DFT results

| Formula | Symmetry | Case | Theory | Remark | Result |
|---|---|---|---|---|---|
| tetragonal MgCaO2 | P4/nmm, #129 | - | DD-r2SCANH | - | calculated minimum direct band gap 6.243 eV |
| monoclinic VCsS2 | C2/c, #15 | uniaxially strained by -3% along [010] | HSE06 | - | magnetization M 0.00 μB/atom |
| ZrS2Br2 | C2/m | -1% biaxial strain in the (001) plane | BEEF-vdW | - | strain energy 1.409 meV per atom; avg. in-plane stress (+ = tension) -0.732 GPa |
| layered NbLiO2 | - | (10-10) in-plane biaxial strain of -2% | HSE06 | - | calculated band gap E_g 2.26 eV |
| cubic Fe7Mn | Fm-3m, #225 | at the lattice parameters of MnNi7 | r²SCAN | without LO-TO splitting | highest optical phonon frequency at Γ 413 cm-1 |
| cubic Sc3CdO | Pm-3m, #221 | - | MACE-MPA-0 (machine-learned potential) | without LO-TO splitting | highest optical phonon frequency at Γ 365 cm-1 |
| orthorhombic SnSiO4 | Cmmm, #65 | uniaxial [001] strain of +2%, laterally clamped | r²SCAN | - | mean nearest-neighbour (NN) spacing 1.847 Å; d_min(O–first shell) 1.756 Å; d_max from O to its first coordination shell 2.282 Å |
| trigonal FeSc5Se6 | P-31m, #162 | - | r²SCAN | not the ground state; without LO-TO splitting | highest optical phonon frequency at Γ 272 cm-1 |
| rhombohedral InAg5 | R32, #155 | - | PBEsol | - | ΔH_f -0.05 eV per atom |
| orthorhombic WZrNb | Imma, #74 | at the lattice parameters of NbVW | r²SCAN | - | mean nearest-neighbour (NN) spacing 2.718 Å; mean Zr-site bond distance (CN = 6) 2.575 Å |
| orthorhombic Hf2GeSiO8 | Cmm2, #35 | - | DD-r2SCANH | - | calculated band gap E_g 5.57 eV |
| monoclinic Sn2PbBeTe4 | P2/m, #10 | - | r²SCAN | - | calculated band gap E_g 0.00 eV |